First-principles data

Crystal & Space group & System & Functional & Remark & Relaxation energy (charge -2, from the geometry of charge -3) [eV] & Huang Rhys factor (charge -2, from the geometry of charge -3) & Effective phonon energy (charge -2, along the -2/-3 configuration coordinate) [meV] & Relaxation energy (charge -3, from the geometry of charge -2) [eV] & Huang Rhys factor (charge -3, from the geometry of charge -2) & Effective phonon energy (charge -3, along the -2/-3 configuration coordinate) [meV] \\
\hline
monoclinic hafnium oxide & P21/c, No. 14 & Nb_{Hf}-V_{O} associate, O site with Hf coordination number 3 and average bond distance 2.08 Å, supercell moment 1 μB for charge -2, 2 μB for charge -3, metastable atomic arrangement for charge -2 & HSE06 & a lower electronic state was found; the spin is unsure; such values missed their lab check & 0.76 & 26 & 21 & 0.90 & 29 & 24 \\